1. Li2PtP2 (P4/mbm): DFT-r2SCAN real part of the dielectric constant at a wavelength of 633 nm 6.8, imaginary part of the dielectric function at 633 nm 2.7
2. Sc3Ni11Si4 (P63/mmc): DFT-r2SCAN real part of the dielectric constant at a wavelength of 633 nm -6.6, imaginary part of the dielectric function at 633 nm 21
3. CaPt2SnSb (calcium platinum tin antimonide) (P21/m, #11): DFT-r2SCAN real part of the dielectric constant at a wavelength of 633 nm -5.5, imaginary part of the dielectric function at 633 nm 14
4. HfNiRhPt (Pmmm): DFT-r2SCAN real part of the dielectric constant at a wavelength of 633 nm 19, imaginary part of the dielectric function at 633 nm 24
5. SrP3 (strontium phosphide) (C2/m, #12): DFT-r2SCAN real part of the dielectric constant at a wavelength of 633 nm 13, imaginary part of the dielectric function at 633 nm 4.3
6. Au7As (Fm-3m): DFT-r2SCAN real part of the dielectric constant at a wavelength of 633 nm -16, imaginary part of the dielectric function at 633 nm 19
7. Sc-In-Al compound Sc3InAl2 (P4/mmm, #123): DFT-r2SCAN real part of the dielectric constant at a wavelength of 633 nm 0.59, imaginary part of the dielectric function at 633 nm 17
8. Pd-Cu-Zn compound Pd2Cu3Zn3 (Pmmm, #47): DFT-r2SCAN real part of the dielectric constant at a wavelength of 633 nm -11, imaginary part of the dielectric function at 633 nm 12
9. GdCoC2 (gadolinium cobalt carbide) (Amm2, #38): DFT-r2SCAN real part of the dielectric constant at a wavelength of 633 nm 7.0, imaginary part of the dielectric function at 633 nm 13
10. TiTaB4 (I-4m2): DFT-r2SCAN real part of the dielectric constant at a wavelength of 633 nm -7.5, imaginary part of the dielectric function at 633 nm 12
11. lithium ytterbium sulfide (LiYbS2) (R-3m, #166): DFT-r2SCAN real part of the dielectric constant at a wavelength of 633 nm 4.0, imaginary part of the dielectric function at 633 nm 1.3
12. TbIr3B2 (terbium iridium boride) (P6/mmm, #191): DFT-r2SCAN real part of the dielectric constant at a wavelength of 633 nm 9.1, imaginary part of the dielectric function at 633 nm 18
13. Ti10Ge3Si3 (P-62m, #189): DFT-r2SCAN real part of the dielectric constant at a wavelength of 633 nm 0.01, imaginary part of the dielectric function at 633 nm 24
14. Hf4C2BiP (P-6m2): DFT-r2SCAN real part of the dielectric constant at a wavelength of 633 nm -2.8, imaginary part of the dielectric function at 633 nm 16
15. Y4GePS2 (P2/m): DFT-r2SCAN real part of the dielectric constant at a wavelength of 633 nm 5.0, imaginary part of the dielectric function at 633 nm 7.7
16. Hg-Tl-Pb compound HgTl2Pb2 (I4/mmm, #139): DFT-r2SCAN real part of the dielectric constant at a wavelength of 633 nm -22, imaginary part of the dielectric function at 633 nm 26
17. Pd-Au-Al compound PdAuAl4 (P4/mmm, #123): DFT-r2SCAN real part of the dielectric constant at a wavelength of 633 nm -12, imaginary part of the dielectric function at 633 nm 2.6
18. Ca2CuAl (Amm2): DFT-r2SCAN real part of the dielectric constant at a wavelength of 633 nm -7.9, imaginary part of the dielectric function at 633 nm 8.3
19. Zr4PdAs (zirconium palladium arsenide) (P4/mcc, #124): DFT-r2SCAN real part of the dielectric constant at a wavelength of 633 nm -1.5, imaginary part of the dielectric function at 633 nm 23
20. Dy-Cu-Ga compound DyCu3Ga2 (P6/mmm, #191): DFT-r2SCAN real part of the dielectric constant at a wavelength of 633 nm -4.5, imaginary part of the dielectric function at 633 nm 14
21. Y8Sb4AsSe3 (R-3m): r2SCAN+rVV10 real part of the dielectric constant at a wavelength of 633 nm 7.3, imaginary part of the dielectric function at 633 nm 6.2
22. Hf-W-Pd compound Hf2WPd (P4/mmm, #123): DFT-r2SCAN real part of the dielectric constant at a wavelength of 633 nm 2.7, imaginary part of the dielectric function at 633 nm 22
23. Mg-Mn-Rh-Cu compound MgMnRhCu (I-4m2, #119): DFT-r2SCAN real part of the dielectric constant at a wavelength of 633 nm -7.0, imaginary part of the dielectric function at 633 nm 22
24. HfZrInC (hafnium zirconium indium carbide) (P-3m1, #164): DFT-r2SCAN real part of the dielectric constant at a wavelength of 633 nm 4.7, imaginary part of the dielectric function at 633 nm 17